When an NbOI2-type monolayer of HfOCl2 (relaxed from a polar start) is calculated with r2SCAN (remark: not checked against measurements; it has no polar well), the cell length along the metal-oxygen chain axis is 3.931 Å, the lattice parameter along the halide-bridged direction is 7.430 Å, the separation of the two outermost atomic planes is 3.48 Å and the ΔdM–M, long minus short metal–metal distance across the halogen bridges is 0.000 Å.